Calculated properties

Task: estimate the GGA-PBE result for Mg3ZnSi2O8 (No. 166) (remark: without LO-TO splitting).
Answer: maximum zone-center phonon frequency (no LO-TO splitting) 793 cm-1